Calculated properties

CuNiSr₂ (R3m, rhombohedral), constrained to the Sr₂AuCu lattice by r²SCAN → density of states within about 0.2 eV of the Fermi level 0.737 states/eV per atom, Drude plasma energy (mean over directions) 3.715 eV, Drude plasma energy (in the basal plane) 3.827 eV, resistivity times mean free path, ρλ (mean over directions) 17.93 10⁻¹⁶ Ω m², resistivity times mean free path, ρλ (in the basal plane) 16.05 10⁻¹⁶ Ω m²
PbSiC (P-3m1) by GGA-PBEsol → density of states within about 0.2 eV of the Fermi level 0.341 states/eV per atom
MnAs₂ (Pnnm, orthorhombic) by HSE06 → density of states within about 0.2 eV of the Fermi level 0.212 states/eV per atom, spin polarisation near the Fermi level 34.87 %, largest spin moment on one atom 4.434 μB
Mo₂C (dimolybdenum carbide) (Pnnm, orthorhombic) by HSE06 → density of states within about 0.2 eV of the Fermi level 0.464 states/eV per atom
Cu₄ScMg (F-43m, cubic), uniaxial strain ∥ [111]: +1% by LDA → density of states within about 0.2 eV of the Fermi level 0.522 states/eV per atom, energy relative to the unstrained cell 0.839 meV/atom, uniaxial stress, positive in tension 1.833 GPa
Ti₂Zr₂C₃ (R-3m, rhombohedral) by vdW-DF-cx → density of states within about 0.2 eV of the Fermi level 0.664 states/eV per atom
AlBAsSb (Pmm2, orthorhombic) by SCAN → density of states within about 0.2 eV of the Fermi level 0.037 states/eV per atom
Ga₅N₃P₂ (R-3m, rhombohedral) by HSE06 → density of states within about 0.2 eV of the Fermi level 0.198 states/eV per atom
YRhIn2 (Cmcm) by r²SCAN (remark: doubtful) → density of states within about 0.2 eV of the Fermi level 0.519 states/eV per atom
WGe₂ (tungsten digermanide) (I4/mmm, tetragonal), uniaxial strain ∥ [110]: -1% by HSE06 → density of states within about 0.2 eV of the Fermi level 0.114 states/eV per atom, energy relative to the unstrained cell 1.984 meV/atom, uniaxial stress, positive in tension -4.286 GPa
Cr3Si (Pm-3n), -3% biaxial strain in the (111) plane by r²SCAN → density of states within about 0.2 eV of the Fermi level 0.621 states/eV per atom, mean in-plane stress, positive in tension -17.82 GPa
Sc2MoAl2Ga (C2/m), +1.8% shear strain between [010] and [100] by GGA-PBEsol → density of states within about 0.2 eV of the Fermi level 0.772 states/eV per atom, energy relative to the unstrained cell 1.482 meV/atom, shear stress 1.512 GPa
PdPtFe₂ (Cmmm, orthorhombic) by PBEsol+SOC → density of states within about 0.2 eV of the Fermi level 0.654 states/eV per atom, largest spin moment on one atom 2.847 μB, largest orbital moment on one atom, in size 0.067 μB
Pt₂Mo₂Ti₃Hf (I4mm, tetragonal), biaxial ε∥ = +2.4%, (110) plane by LDA → density of states within about 0.2 eV of the Fermi level 0.657 states/eV per atom
Ag₄Nb (I4/m, tetragonal), biaxial ε∥ = -1%, (001) plane by LAK → density of states within about 0.2 eV of the Fermi level 0.855 states/eV per atom
HfTaNb (P3m1) by GGA-PBEsol → density of states within about 0.2 eV of the Fermi level 1.284 states/eV per atom, mean Fermi velocity 3.092 10⁵ m/s, shear modulus (Hill average) 48.12 GPa, Young's modulus (Hill average) 131.1 GPa, elastic constant C11 221.9 GPa, elastic constant C12 150.9 GPa
Pt2CdCu (P4mm), on the lattice of Pt2AuCu by r²SCAN → density of states within about 0.2 eV of the Fermi level 0.427 states/eV per atom, mean Fermi velocity 7.737 10⁵ m/s, Drude plasma energy (mean over directions) 6.902 eV, Drude plasma energy (in the basal plane) 7.317 eV, Drude plasma energy (along c) 5.987 eV, resistivity times mean free path, ρλ (mean over directions) 8.426 10⁻¹⁶ Ω m²
AuMg₂Sr (Cmcm, orthorhombic) by vdW-DF-C09 → density of states within about 0.2 eV of the Fermi level 0.583 states/eV per atom
Ta4AlGa (I422) by r²SCAN → density of states within about 0.2 eV of the Fermi level 0.509 states/eV per atom, Drude plasma energy (mean over directions) 3.891 eV, Drude plasma energy (in the basal plane) 3.299 eV, Drude plasma energy (along c) 4.863 eV, resistivity times mean free path, ρλ (mean over directions) 14.32 10⁻¹⁶ Ω m², resistivity times mean free path, ρλ (in the basal plane) 18.46 10⁻¹⁶ Ω m²
2H-niobium diselenide, biaxial ε∥ = +1.5%, (0001) plane by r2SCAN+rVV10 → density of states within about 0.2 eV of the Fermi level 0.981 states/eV per atom, energy relative to the unstrained cell 6.073 meV/atom, mean in-plane stress, positive in tension 2.769 GPa
TaWC₂ (Pmm2, orthorhombic) by LDA → density of states within about 0.2 eV of the Fermi level 0.604 states/eV per atom, mean Fermi velocity 3.798 10⁵ m/s
InWTi₂ (P4/mmm, tetragonal) by r²SCAN → density of states within about 0.2 eV of the Fermi level 0.583 states/eV per atom, mean Fermi velocity 3.645 10⁵ m/s
Al₂Ni₃PdTi₂ (P-4m2, tetragonal), +3% shear, axes [001] and [100] by HSE06 → density of states within about 0.2 eV of the Fermi level 0.513 states/eV per atom, energy relative to the unstrained cell 1.129 meV/atom, shear stress 1.819 GPa
Rh₄W (I4/mmm, tetragonal) by LDA → density of states within about 0.2 eV of the Fermi level 1.013 states/eV per atom
Ti₄C₃ (C2/m, monoclinic) by r2SCAN+SOC → density of states within about 0.2 eV of the Fermi level 0.387 states/eV per atom
PtZr₃ (Pm-3n, cubic) by GGA-PBEsol (remark: doubtful: the average over energy may be far from the value at the Fermi level itself, and can even change the other way) → density of states within about 0.2 eV of the Fermi level 1.127 states/eV per atom
ordered Zr₀.₅Ti₀.₅Au₄ (P4/m, tetragonal) by HSE06 (remark: doubtful) → density of states within about 0.2 eV of the Fermi level 0.305 states/eV per atom
HgPt₂Fe (P4/mmm, tetragonal), constrained to the FePt₂Zn lattice by r2SCAN+rVV10 → density of states within about 0.2 eV of the Fermi level 0.528 states/eV per atom, mean Fermi velocity 5.199 10⁵ m/s, spin polarisation near the Fermi level -63.21 %, largest spin moment on one atom 3.260 μB
GaRu₂Ti₃ (P4/mmm, tetragonal) by GGA-PBEsol → density of states within about 0.2 eV of the Fermi level 0.623 states/eV per atom, shear modulus (Hill average) 75.86 GPa, Young's modulus (Hill average) 200.2 GPa, elastic constant C11 313.7 GPa, elastic constant C12 115.2 GPa, elastic constant C13 157.6 GPa
Mg6SnAl (P4/mmm) by optB88-vdW (remark: doubtful: the k-mesh, or the interpolation on it, may be too coarse) → density of states within about 0.2 eV of the Fermi level 0.423 states/eV per atom
Ag₃Zn₂Sr (P6/mmm, hexagonal) by HSE06 → density of states within about 0.2 eV of the Fermi level 0.272 states/eV per atom
Mo2TiSe6 (C2/m), on the lattice of Zr2TiSe6 by HSE06 → density of states within about 0.2 eV of the Fermi level 0.261 states/eV per atom